Calculated properties

Compound  Case  Method  Remark  Result
orthorhombic Hf0.5Zr0.5O2(100) on amorphous SiO2  O atom (bonded to 2 Zr at 2.04 to 2.17 Å and 1 Hf at 2.15 Å; 2.4 Å from the defect's centre; 1.9 Å into the orthorhombic Hf0.5Zr0.5O2 from the interface) at interstitial H (charge -1; 0.4 Å into the amorphous SiO2 from the interface) in a stack  PBEsol ΔSCF on HSE06 geometries  atoms' shifts narrowly missed their lab check; one small model of the interface; the alloy is an ordered stand-in  core-level O 1s binding-energy shift (relative to the same atom without the defect) -0.27 eV; initial-state part of the O 1s shift (relative to the same atom without the defect) -0.24 eV; final-state (screening) part of the O 1s shift (relative to the same atom without the defect) -0.03 eV
fluorinated monoclinic HfO2(001), with 7.6 bridging F per nm²  O atom (bonded to H and C, and to Hf of the surface; donating an H bond to O) of intact adsorbed MeOH, coverage 0.95 per nm²  r2SCAN ΔSCF on r2SCAN+rVV10 geometries  not checked against measurements; one of several forms of this termination; the surface is metastable, as it has a lower form  core-level O 1s binding-energy shift (relative to O bonded to H and C in gaseous MeOH) 0.29 eV; initial-state part of the O 1s shift (relative to O bonded to H and C in gaseous MeOH) 2.26 eV; final-state (screening) part of the O 1s shift (relative to O bonded to H and C in gaseous MeOH) -1.97 eV
amorphous 3:1:1 indium-gallium-zinc oxide  O atom (neighbours Ga at 1.81 Å (which has 4 O), In at 2.07 Å (5 O), In at 2.14 Å (6 O)), pristine, quenched model 2  HSE06 ΔSCF on r2SCAN geometries  not checked against measurements; a learned potential made the glass  core-level O 1s binding-energy shift (relative to its element's mean in the defect-free film) 0.40 eV
amorphous-Al2O3/SnO(001) stack  O atom (bonded to 4 Sn at 2.19 to 2.25 Å; 2.9 Å into the SnO from the interface) in a stack  PBEsol ΔSCF on HSE06+D3(BJ) geometries  atoms' shifts narrowly missed their lab check; one small model of the interface  core-level O 1s binding-energy shift (relative to the mean line inside the SnO) -0.08 eV; initial-state part of the O 1s shift (relative to the mean line inside the SnO) -0.12 eV; final-state (screening) part of the O 1s shift (relative to the mean line inside the SnO) 0.04 eV
a-InGaO (In:Ga = 3:1)  O atom (of a hydroxyl; neighbours In at 2.23 Å (which has 6 O), In at 2.25 Å (6 O), In at 2.36 Å (6 O); H at 0.989 Å; 0.99 Å from the defect) at interstitial H (charge +1; as a hydroxyl; nearest metals In at 2.6 Å, In at 2.7 Å, In at 2.8 Å, In at 2.9 Å and In at 3.0 Å)  LAK ΔSCF on r2SCAN geometries  a learned potential made the glass; includes a lasting rearrangement of the glass; without the cell's charged background, about 0.2 eV higher per unit of positive charge  core-level O 1s binding-energy shift (relative to its element's mean in the defect-free film) 1.29 eV
amorphous InGaZnO4  O atom (of a hydroxyl; neighbours Zn at 1.95 Å (which has 4 O), In at 2.11 Å (6 O), In at 2.41 Å (6 O); H at 0.979 Å; 0.98 Å from the defect) at interstitial H (charge +1; as a hydroxyl; nearest metals Zn at 2.3 Å, Zn at 2.5 Å, In at 2.5 Å, In at 2.6 Å and In at 2.8 Å)  r2SCAN ΔSCF  a learned potential made the glass; without the cell's charged background, about 0.2 eV higher per unit of positive charge  core-level O 1s binding-energy shift (relative to its element's mean in the defect-free film) 1.07 eV
amorphous 2:1:3 indium-gallium-zinc oxide  O atom (neighbours Zn at 1.96 Å (which has 4 O), In at 2.05 Å (4 O), Zn at 2.13 Å (5 O), In at 2.15 Å (6 O); 3.6 Å from the defect) at an O vacancy holding one H (charge -1; as H on metal; the missing O was bonded to 1 In and 2 Zn; nearest metals Zn at 1.9 Å, Zn at 2.2 Å, In at 2.4 Å, In at 2.8 Å and Zn at 3.1 Å)  LAK ΔSCF on r2SCAN geometries  not checked against measurements; a learned potential made the glass; it may ionize in a larger cell; metals trap two of the electrons, and in HSE06 such forms are almost never as stable as charge +1; without the cell's charged background, about 0.2 eV higher per unit of positive charge  core-level O 1s binding-energy shift (relative to its element's mean in the defect-free film) -0.94 eV
a-InGaO (In:Ga = 2:1)  O atom (neighbours Ga at 1.91 Å (which has 4 O), Ga at 1.95 Å (6 O), In at 2.15 Å (4 O); 2.25 Å from the defect) at an O vacancy holding one H (charge +1; as H on metal; the missing O was bonded to 2 In and 1 Ga; nearest metals Ga at 1.9 Å, In at 2.0 Å, In at 2.1 Å, Ga at 3.4 Å and In at 3.6 Å)  LAK ΔSCF on r2SCAN geometries  not checked against measurements; a learned potential made the glass; without the cell's charged background, about 0.2 eV higher per unit of positive charge  core-level O 1s binding-energy shift (relative to its element's mean in the defect-free film) 0.03 eV